DFT results

## Cs2RuCl6 in Fm-3m
r2SCAN+rVV10 results
volume: 28.7 Å³ per atom